Simulation summary

We ran DFT (PBEsol) on titanium monoselenide in Pm-3m and found that its phonon-limited resistivity at 300 K is 26.7 μΩ cm.

We ran DFT (PBEsol) on PdIr₂Ba in R3m and found that its density of states within about 0.2 eV of the Fermi level is 1.057 states/eV per atom, its mean Fermi velocity is 2.377 10⁵ m/s, its shear modulus (Hill average) is 36.75 GPa, its Young's modulus (Hill average) is 97.30 GPa, its elastic constant C11 is 229.2 GPa and its elastic constant C12 is 78.34 GPa.